formula, space group, functional, energy of formation [eV/atom]
C2H7CoO8P, P2_1/c, r²SCAN+U+rVV10, -1.25